Simulation summary

crystal; space group; theory; remark; result
Ir3Sr3Si2; Pnma, #62; DFT (r2SCAN); -; atomic volume 21.9 A^3/atom
Zn2PtRh; Fm-3m, #225; DFT (r2SCAN); -; B_0 200 GPa
Ga2CrV3N2; P3m1, #156; DFT (r2SCAN); -; "V 3d orbital occupancy per atom 3.8; E_F-referenced center of mass of the occupied V 3d partial DOS -2.47 eV; Cr 3d orbital occupancy per atom 4.8; E_F-referenced center of mass of the occupied Cr 3d partial DOS -2.81 eV; Ga 4s orbital occupancy per atom 1.1; E_F-referenced center of mass of the occupied Ga 4s partial DOS -6.86 eV"
Al3FeTi2; P6_3/mmc, #194; DFT (r2SCAN); -; "elastic stiffness constant C11 255 GPa; elastic stiffness constant C12 64.1 GPa; elastic stiffness constant C13 57.7 GPa; elastic stiffness constant C33 262 GPa; elastic stiffness constant C44 101 GPa"
Y2Sc3Sn4; P21/c; DFT (r2SCAN); -; "elastic stiffness constant C11 123 GPa; elastic stiffness constant C12 49.6 GPa; elastic stiffness constant C13 37.5 GPa; elastic stiffness constant C22 129 GPa; elastic stiffness constant C23 38.6 GPa; elastic stiffness constant C33 152 GPa"
Y4BiP2; Cmcm; r²SCAN+rVV10; -; "average Bader volume per Y atom 18.5 Å^3; average Bader volume per Bi atom 45.5 Å^3; average Bader volume per P atom 32.1 Å^3"
Ni2ScLa; R-3m, #166; DFT (r2SCAN); -; "bandwidth of hyperbolic dispersion 0.00 eV; interband ε_2 averaged over 800–2500 nm 31"
Hf2RhIr; Pmmn; DFT (r2SCAN); -; "bandwidth of hyperbolic dispersion 0.00 eV; interband ε_2 averaged over 800–2500 nm 36"
AlPd6Ba2P; R-3m, #166; DFT (r2SCAN); -; ρλ product along the least favorable axis 589 ×10⁻¹⁶ Ω m²
NiTlAtO6; P312, #149; r²SCAN+U; -; "intraband plasma frequency 1.23 eV; root mean square (RMS) electron velocity on the Fermi surface 2.33 ×10⁵ m/s; electrical resistivity times electron MFP 111 ×10⁻¹⁶ Ω m²; plasma frequency along the direction where it is lowest 1.20 eV; largest principal plasma frequency 1.27 eV; ρ × λ (best axis) 106 ×10⁻¹⁶ Ω m²"
C8H18Si2; P2_1/c, #14; r²SCAN+rVV10; -; "Si 3p orbital occupancy per atom 1.9; C 2p orbital occupancy per atom 3.5; VBM-referenced center of mass of the occupied C 2p partial DOS -2.78 eV; H 1s orbital occupancy per atom 0.8; VBM-referenced center of mass of the occupied H 1s partial DOS -5.05 eV"
MgMo2O4; Cm; r²SCAN+U; -; elastic stiffness constant C46 -12.3 GPa
Al3Sr2Ge4; Cmce, #64; DFT (r2SCAN); -; ρλ product along the least favorable axis 54.9 ×10⁻¹⁶ Ω m²
Ag4Mg7Sr3; C2/m, #12; DFT (r2SCAN); -; "intraband plasma frequency 4.30 eV; root mean square (RMS) electron velocity on the Fermi surface 5.74 ×10⁵ m/s; electrical resistivity times electron MFP 17.0 ×10⁻¹⁶ Ω m²; plasma frequency along the direction where it is lowest 3.32 eV; largest principal plasma frequency 5.22 eV; ρ × λ (best axis) 12.3 ×10⁻¹⁶ Ω m²"
Sn4Ir4Ba3; I-43m, #217; DFT (r2SCAN); -; "average Ba Bader charge 1.22 e; average Ir Bader charge -1.06 e; average Sn Bader charge 0.14 e"
TiNbGaC; P63mc; DFT (r2SCAN); metallic, and in good metals electrons carry most of the heat; "electronic thermal conductivity from the Wiedemann–Franz law at room temperature 32 W m⁻¹ K⁻¹; K/G 1.49; longitudinal speed of sound 7.04 km s⁻¹; transverse sound velocity 4.19 km s⁻¹; average speed of sound 4.64 km s⁻¹; Debye temperature θ_D 573 K; κ_L,min 1.5 W m⁻¹ K⁻¹"
Sc2ZrAg6; C2/m; DFT (r2SCAN); -; "average Sc Bader charge 1.57 e; average Zr Bader charge 1.51 e; average Ag Bader charge -0.78 e"
Cs3Ag2PdBr9; P-3m1; r²SCAN+rVV10; -; "average Cs Bader charge 0.85 e; average Ag Bader charge 0.62 e; average Pd Bader charge 0.63 e; average Br Bader charge -0.49 e"
Fe4TiZr; F-43m, #216; DFT (r2SCAN); -; "elastic stiffness constant C11 235 GPa; elastic stiffness constant C12 94.9 GPa; elastic stiffness constant C44 97.9 GPa"
Cs3CuSn4; Pmmn; DFT (r2SCAN); -; enthalpy of formation -0.32 eV/atom
Ag3Mg13; P-6m2, #187; DFT (r2SCAN); -; B_0 49 GPa
In3SbSe2; I4/mmm; r²SCAN+rVV10; -; ρλ product along the least favorable axis 27.7 ×10⁻¹⁶ Ω m²
Gd(NO3)3·6H2O; P-1, #2; r²SCAN+rVV10; -; total magnetic moment per atom 0.23 μB/atom
Cu2CoY3; Pnma, #62; DFT (r2SCAN); -; atomic volume 21.6 A^3/atom
SrPoB2O6; R-3, #148; r²SCAN shifted to the HSE06 gap+SOC; -; "ordinary-ray index of refraction at a wavelength of 589 nm 2.08; n_c(589 nm) 1.94"
Rh2NiHf; P4/mmm, #123; DFT (r2SCAN); -; "Hf 5d orbital occupancy per atom 3.0; E_F-referenced center of mass of the occupied Hf 5d partial DOS -2.92 eV; Ni 3d orbital occupancy per atom 8.7; E_F-referenced center of mass of the occupied Ni 3d partial DOS -1.73 eV; Rh 4d orbital occupancy per atom 8.3; E_F-referenced center of mass of the occupied Rh 4d partial DOS -2.59 eV"
La6TeO12; R-3, #148; DFT (r2SCAN); -; "in-plane electron effective mass m*_ab 0.98 m_0; m_e* along c 2.3 m_0"
LiBa2GaSe4; P21/m; r²SCAN+rVV10; -; calculated minimum vertical gap between the valence and conduction bands 2.34 eV
P4S6; P21/m; hybrid DFT (HSE06); -; "calculated minimum vertical gap between the valence and conduction bands 3.00 eV; calculated band gap including spin-orbit coupling 2.86 eV"
Al3NiLa3Si2; P-62m, #189; DFT (r2SCAN); -; "magnitude of C_Q(Ni) 12.7 MHz; highest Ni NQR frequency 6.36 MHz; EFG V_zz (Al) -1.52 ×10²¹ V/m²; η of the EFG at Al 0.48; magnitude of C_Q(Al) 5.39 MHz; highest Al NQR frequency 1.55 MHz"
CaPdP2O8; P-3, #147; DFT (r2SCAN); -; enthalpy of formation -2.09 eV/atom
Mg2KCs2I7; I4/mmm, #139; r²SCAN+rVV10; -; "average Cs Bader charge 0.83 e; average K Bader charge 0.89 e; average Mg Bader charge 1.68 e; average I Bader charge -0.85 e"